crystal & space group & case & functional & remark & result \\
\hline
SrPtTeO6 & P312, no. 149 & - & HSE06 hybrid DFT & - & computed band gap 4.15 eV \\
WNi3Ga2 & P4/mmm, no. 123 & - & MACE-MPA-0 (machine-learned potential) & - & volume 12.6 Å³/atom \\
La3ZnIn2 & P4/mmm, no. 123 & - & r2SCAN meta-GGA & - & volume 29.5 Å³/atom \\
Mn2Fe4PdNi5 & P2/m, no. 10 & Re_Mn defect, 1-in-4 replacement & DFT (PBEsol) & - & substitution energy 0.00 eV \\
YbOBr & P4/nmm, no. 129 & Cl_Br defect, 1-in-8 replacement & r2SCAN meta-GGA & doubtful: it includes the strain energy of another functional's geometry & substitution energy -0.29 eV \\
HfNb2AlC2 & P63/mmc & - & rVV10 & doubtful: it includes the strain energy of another functional's geometry & formation energy -0.67 eV/atom \\
Nb2WTiO8 & Cmmm & (100) surface, 6.8 Å film & r2SCAN+D3(BJ)-ATM & doubtful: it includes the strain energy of another functional's geometry & surface energy 1.03 J/m2 \\
MnAl & Pm-3m, no. 221 & - & HSE12s & - & net magnetic moment 1.88 μB/atom \\
HfTiMoCu(110) & P4mm, no. 99 & 9.1-Å-thick slab & r2SCAN meta-GGA & - & density of states within about 0.2 eV of the Fermi level 0.884 states/eV per atom \\
Rh2InSn & I4/mmm & (100) surface, 6.5 Å film & WC & - & work function 4.39 eV \\
Rb3CrH6(110) & Fm-3m, no. 225 & 9.3-Å-thick slab & HISS & - & computed band gap 3.81 eV \\
Sr3Ga3Ge2TaO14 & P321 & Si substituting for Ga, 1 in 6 & rMS-RPBEl & - & computed widest gap near the Fermi level 3.967 eV; computed gap between filled and empty levels 0.000 eV \\